Simulation summary

nickel zirconium tin oxide (Ni2ZrSnO6) [R3] (spins ferromagnetic) was studied in r2SCAN meta-GGA, where its net magnetic moment μ equals 0.4 μB/atom.
Within DFT (PBEsol), VSn2O6 [P42/mnm] (on the lattice of MoSn2O6) is found to have a net magnetic moment μ of 0.1 μB/atom.
monoclinic CeNbO4 was studied in PBEsol+SOC, where its net magnetic moment μ equals 0.2 μB/atom.
MgCdCoAs2O8 [P1] (-0.8% biaxial strain in the (001) plane) was studied in DFT (PBEsol), where its net magnetic moment μ equals 0.2 μB/atom.
Within r2SCAN meta-GGA, FeRhNi4 [Amm2] (+2% biaxial strain in the (001) plane, other dimensions held) is found to have a net magnetic moment μ of 1.1 μB/atom.
Within LAK, the Mn-Fe-Al compound MnFe5Al6 [P4/mmm] (remark: doubtful: the cells may be in different spin or electronic states, so their differences needn't come from the stated change) is found to have a net magnetic moment μ of 1.1 μB/atom.
TiVS4 [P-3m1] (on the lattice of HfVS4) was studied in r2SCAN+D3(BJ)-ATM, where its net magnetic moment μ equals 0.2 μB/atom.
Within HISS, Fe4CoPd3 [P4/mmm] is found to have a net magnetic moment μ of 2.0 μB/atom.
K2BaMnV2O8 [P-3m1] (+2% biaxial strain in the (11-20) plane, other dimensions held) was studied in r2SCAN meta-GGA, where its net magnetic moment μ equals 0.4 μB/atom.
the Fe-Co-Ni compound FeCo3Ni [P21/m] (on the lattice of FeCo3Pt) was studied in r2SCAN+rVV10, where its net magnetic moment μ equals 1.9 μB/atom.
Rb2FeSe2O6 [R-3m] was studied in r2SCAN meta-GGA, where its net magnetic moment μ equals 0.4 μB/atom.
Within DFT (PBEsol), the Ta-Ru-Co-Ga compound TaRuCoGa [F-43m] (+2% biaxial strain in the (111) plane) is found to have a net magnetic moment μ of 0.2 μB/atom.
Ti2CoAl5 [P4/mmm] (at 3 GPa) was studied in r2SCAN meta-GGA, where its net magnetic moment μ equals 0.2 μB/atom.
Fe6NO [R-3] was studied in r2SCAN+rVV10, where its net magnetic moment μ equals 2.2 μB/atom.
CoPt2 [I4/mmm] was studied in r2SCAN meta-GGA, where its net magnetic moment μ equals 0.9 μB/atom.
Within HSE06 hybrid DFT, the Fe-Sn compound Fe5Sn [C2/m] (spins ferromagnetic) is found to have a net magnetic moment μ of 2.3 μB/atom.
Within OFR2, CsMnC3N3 [Fm-3m] is found to have a net magnetic moment μ of 0.1 μB/atom.
Within DFT (PBEsol), Fe6InSi [R-3m] is found to have a net magnetic moment μ of 1.4 μB/atom.
Within DD-r2SCANH, CrFCl2 [Immm] is found to have a net magnetic moment μ of 0.8 μB/atom.
Within r2SCAN meta-GGA, magnesium vanadium oxide (Mg2VO3) [Immm] (+2% uniaxial strain along [010], other dimensions held) is found to have a net magnetic moment μ of 0.0 μB/atom.
Within DFT (PBEsol), WCo5 [Cmmm] is found to have a net magnetic moment μ of 0.6 μB/atom.
BaCo2F6 [P-31m] was studied in r2SCAN meta-GGA, where its net magnetic moment μ equals 0.7 μB/atom.
Within DFT (PBEsol), the Mn-Pt-Ga compound MnPt5Ga4 [P4/mmm] is found to have a net magnetic moment μ of 0.4 μB/atom.
Fe5Co6In [Immm] (-0.8% biaxial strain in the (001) plane) was studied in BEEF-vdW, where its net magnetic moment μ equals 1.9 μB/atom.